Simulation summary

Fe₈CoZn₃O₁₆ [No. 8], gap: own, wavelength: 589, thickness: 50 by r²SCAN+U with independent particles and r²SCAN+U's gap, at long wavelengths => long-wave refractive index by independent particles 2.30, long-wave birefringence by independent particles 0.024
Fe₉O₁₀ [No. 2], gap: HSE06, wavelength: 589, thickness: 500 by r²SCAN+U with independent particles and HSE06's gap, at long wavelengths => long-wave refractive index by independent particles 2.31, long-wave birefringence by independent particles 0.187